Computed values

formula	space group	functional	remark	energy of mixing from Ba2LaRuO6 and Ba2LaRuS6 in the Fm-3m structure [meV/atom]
Ba2LaRuS5O	No. 107	HISS	not the ground state; doubtful: it includes the strain energy of another functional's geometry	2.114